[transition-state theory on optB88-vdW//r2SCAN+rVV10] Ru(0001) (clean surface), H2 adsorbed on a full inhibitor layer of ethanol (bound by EtOH → C2H5O* + ½ H2; 5.7 per nm²), 1.57 nm² cell, gas at 10 Pa (remark: r2SCAN+rVV10 missed its lab check on layers' densities and losses; includes a rearrangement of the surface; the adsorbed molecule has a nearly broken bond): log10 θ_eq of the intact molecule at 250 °C, neglecting reactions = -9.9
[transition-state theory on r2SCAN+rVV10] a-SiO₂ slab with 4.1 surface OH per nm², Hf(NO3)4 adsorbed, 1.45 nm² cell, gas at 10 Pa (remark: not checked against measurements; one patch of a glass that a learned potential made; the slab has a lower form): log10 θ_eq of the intact molecule at 250 °C, neglecting reactions = -2.4
[transition-state theory on rev-vdW-DF2//r2SCAN+rVV10] amorphous Si₃N₄ film surface with NH₂ and NH site densities of 4.3 and 4.3 nm⁻², respectively, (benzene)(1,3-cyclohexadiene)ruthenium adsorbed on a full inhibitor layer of acetic acid (bound by AcOH + NH2* → C2H3O2* + NH3; 4.3 per nm²), 1.16 nm² cell, gas at 10 Pa (remark: not checked against measurements; one patch of a glass that a learned potential made; the slab has a lower form; with estimated vibrations): log10 θ_eq of the intact molecule at 250 °C, neglecting reactions = -8.0
[transition-state theory on optB88-vdW//r2SCAN+rVV10] TiN(100) (clean surface), (1-ethyl-1,4-cyclohexadiene)(ethylbenzene)ruthenium adsorbed on a full inhibitor layer of acetic acid (bound by AcOH → C2H3O2* + ½ H2; 5.6 per nm²), less one molecule per cell,, 1.78 nm² cell, gas at 10 Pa (remark: not checked against measurements; with estimated vibrations): log10 θ_eq of the intact molecule at 250 °C, neglecting reactions = -3.2
[transition-state theory on HSE06-D3(BJ)//r2SCAN+rVV10] a-Al₂O₃ slab with 7.2 surface OH per nm², dicarbonyl(methylcyclopentadienyl)(nitrosyl)molybdenum adsorbed on a full inhibitor layer of acetic acid (bound by AcOH + OH* → C2H3O2* + H2O; 5.4 per nm²), less one molecule per cell,, 1.11 nm² cell, gas at 10 Pa (remark: not checked against measurements; one patch of a glass that a learned potential made; the reference layer relaxed to a lower form; the slab has a lower form; with estimated vibrations): log10 θ_eq of the intact molecule at 250 °C, neglecting reactions = -5.5
[transition-state theory on optB88-vdW//r2SCAN+rVV10] W(110) (clean surface), acetic acid adsorbed, 1.13 nm² cell, gas at 10 Pa (remark: not checked against measurements; the adsorbed molecule has a nearly broken bond): log10 θ_eq of the intact molecule at 250 °C, neglecting reactions = 0.0
[transition-state theory on optB88-vdW//r2SCAN+rVV10] Si(100) (2×1) reconstructed surface with every dimer atom capped by one H, bis(2,4-dimethylpentadienyl)ruthenium adsorbed, 1.18 nm² cell, gas at 10 Pa (remark: not checked against measurements; crowded by its periodic images): log10 θ_eq of the intact molecule at 250 °C, neglecting reactions = -6.6
[transition-state theory on optB88-vdW//r2SCAN+rVV10] bare Mo(110), MoCl5 adsorbed on a full inhibitor layer of butylamine (bound by BuNH2 → C4H10N* + ½ H2; 5.9 per nm²), less one molecule per cell,, 1.54 nm² cell, gas at 10 Pa (remark: not checked against measurements; it binds more strongly between the inhibitors; the adsorbed precursor is ionized, so this holds only at about one per cell; with estimated vibrations): log10 θ_eq of the intact molecule at 400 °C, neglecting reactions = -0.4
[transition-state theory on ωB97M-V//r2SCAN+rVV10] a-HfO₂ slab with 6.7 surface OH per nm², dimethylbis(methylcyclopentadienyl)hafnium adsorbed on a full inhibitor layer of butanethiol (bound by BuSH + OH* → C4H9S* + H2O; 3.3 per nm²), 1.19 nm² cell, gas at 10 Pa (remark: not checked against measurements; one patch of a glass that a learned potential made; with estimated vibrations): log10 θ_eq of the intact molecule at 250 °C, neglecting reactions = -6.1
[transition-state theory on optB88-vdW//r2SCAN+rVV10] m-ZrO₂(1̄11) hydroxylated with 4.5 bridging OH nm⁻², H2O adsorbed on a full inhibitor layer of bis(dimethylamino)dimethylsilane (bound by SiMe2(NMe2)2 + H* → SiC4H12N* + C2H7N; 2.3 per nm²), 1.33 nm² cell, gas at 10 Pa (remark: r2SCAN+rVV10 missed its lab check on layers' densities and losses): log10 θ_eq of the intact molecule at 250 °C, neglecting reactions = -3.6
[transition-state theory on optB88-vdW//r2SCAN+rVV10] amorphous Ta2O5 with 4.7 OH per nm², dimethylbis(methylcyclopentadienyl)hafnium adsorbed, 1.27 nm² cell, gas at 10 Pa (remark: not checked against measurements; one patch of a glass that a learned potential made; the slab has a lower form): log10 θ_eq of the intact molecule at 250 °C, neglecting reactions = -0.5
[transition-state theory on r2SCAN+rVV10] O-Ru(PhEt)(Et-chd·H)* on a-TiO₂ (4.1 OH per nm²), formed by reaction of Ru(PhEt)(Et-chd) with O-H*, H2 adsorbed, 1.46 nm² cell, gas at 10 Pa (remark: not checked against measurements; one patch of a glass that a learned potential made; the precursor's own reaction is doubtful): log10 θ_eq of the intact molecule at 250 °C, neglecting reactions = -7.4
[transition-state theory on rev-vdW-DF2//r2SCAN+rVV10] bare Cu(100), tetrakis(ethylmethylamido)hafnium adsorbed, 1.01 nm² cell, gas at 10 Pa (remark: this method missed its lab check on desorption; crowded by its periodic images): log10 θ_eq of the intact molecule at 250 °C, neglecting reactions = -4.2